Computed values

When hexagonal Pt6GeSi2 (space group P-6) (+3% (0001) biaxial strain) is calculated with DFT-PBEsol, the average DOS within approximately ±0.2 eV of the Fermi level is 0.195 states/eV per atom, the energy relative to the unstrained structure is 12.62 meV/atom and the average in-plane stress (tensile positive) is 4.428 GPa. When A15 Nb3Al (space group Pm-3n) is calculated with AM05, the average DOS within approximately ±0.2 eV of the Fermi level is 1.554 states/eV per atom. We ran rev-vdW-DF2 on trigonal NbMoSSe3 (space group P3m1) and found that its average DOS within approximately ±0.2 eV of the Fermi level is 0.464 states/eV per atom. We ran DFT-PBEsol on tetragonal Ir-Mn compound IrMn (space group P4/mmm) (under uniaxial strain of +1.5% in the [110] direction) and found that its average DOS within approximately ±0.2 eV of the Fermi level is 0.967 states/eV per atom, its average band velocity magnitude at E_F is 4.908 10⁵ m/s and its spin polarisation of the electronic states near the Fermi level is 13.71 %.